We ran G0W0@ωB97X-D3(BJ)//ωB97X-D3(BJ) on gaseous HfCl2I (name: dichloroiodohafnium) (remark: not checked against measurements) and found that its binding energy of occupied level 7, counted from the highest, with levels of like energy grouped is 13.9 eV, its binding energy of occupied level 8, counted from the highest, with levels of like energy grouped is 21.1 eV and its binding energy of occupied level 9, counted from the highest, with levels of like energy grouped is 24.8 eV.